Computed values

CdSnS2 (11-20) (P63mc), 10.2 Å slab by PBEsol => electron affinity 3.9 eV
CmCl3 (0001) (P63/m), 8.2 Å slab by r2SCAN => largest spin moment on one atom 6.778 μB
HfZr4Ag (P4/mmm), neutral Hf vacancy, 24-atom cell by optB88-vdW => density of states within about 0.4 eV of the Fermi level 1.134 states/eV per atom
Co5Ni (P-62m) by PET-OMat-S (machine-learned potential) => shear modulus (Hill average) 95.16 GPa, Young's modulus (Hill average) 236.6 GPa, elastic constant C11 288.8 GPa, elastic constant C12 100.6 GPa, elastic constant C13 67.56 GPa, elastic constant C33 332.6 GPa
Li2YLuS4 (I-4m2) by optB88-vdW => volume 20 Å³ per atom
KMgAgS2 (P2/c), neutral S vacancy, 40-atom cell, from the pure elements by PET-OMat-S (machine-learned potential) => formation energy 2.7 eV
Bi5SbS4Te5 (P1), neutral Bi monovacancy (site 2 of 5), 30-atom supercell, elemental reference states by r2SCAN+D3(BJ) (remark: doubtful) => formation energy 1.9 eV
RbAgI2 (I-4m2), Te substituting for I, 1 in every 18 substituted by DD-RSH-CAM => computed gap between filled and empty levels 2.377 eV, net spin moment of the cell 1 μB, largest spin moment on one atom 0.597 μB
Nb2CuCS2 (P3m1), neutral interstitial S, 24-atom supercell, elemental reference states by PBEsol => formation energy 2.7 eV
ScZr2Al (P4/mmm) by HSE06 => elastic constant C33 133.2 GPa, elastic constant C44 62.38 GPa, Poisson's ratio (Hill average) 0.287
Sn2AsTe (P-3m1), Cl substituting for Te (site 2 of 2), 1 in every 9 substituted by LDA (remark: doubtful: it includes the strain energy of another functional's geometry) => substitution energy -1.0 eV
LiLa2FeO6 (R-3), Y substituting for La, 1 in every 8 substituted by HSE06 (remark: not the ground state) => substitution energy 0.3 eV